| Compound | Space group | Functional | Calculated VBM–CBM gap [eV] | lab value |
|---|---|---|---|---|
| cubic strontium titanate | Pm-3m, #221 | GLLB-SC | 3.95 | band gap 3.2 eV (298 K) |